DFT (PBEsol) gives VCr2C2H in P-3m1 a formation energy from the elements of -0.33 eV per atom.
HSE06 hybrid DFT predicts that O24PdSr8Zn15 in Pm has a formation energy from the elements of -1.85 eV per atom.
r2SCAN+rVV10 gives BaCsO4Ta in P4/nmm a formation energy from the elements of -3.01 eV per atom.
r2SCAN+rVV10 gives vanadium antimonate in P21/c a formation energy from the elements of -2.10 eV per atom.
r2SCAN meta-GGA predicts that Be31C16Cr in I-43m has a formation energy from the elements of -0.20 eV per atom.
HSE06 hybrid DFT gives BCa2Ga2LaO14Si2Zr in C2 a formation energy from the elements of -2.91 eV per atom.
r2SCAN meta-GGA predicts that NiPd2Sr5Zn2 in Cmcm has a formation energy from the elements of -0.35 eV per atom.
r2SCAN+rVV10 predicts that CuInTiS3 in Cmcm has a formation energy from the elements of -0.95 eV per atom.
r2SCAN meta-GGA gives CoNi3Pt2 in C2/m a formation energy from the elements of -0.01 eV per atom.
r2SCAN+U gives murdochite-type MnNi6O8 a formation energy from the elements of -1.37 eV per atom.
OFR2 gives nickel diphosphide in Pnnm a formation energy from the elements of -0.45 eV per atom. When NiP2 (C2/c) is measured, the formation enthalpy is -40 kcal/mol (298 K).
r2SCAN meta-GGA predicts that Ba4O9Ta2 in P321 has a formation energy from the elements of -3.25 eV per atom.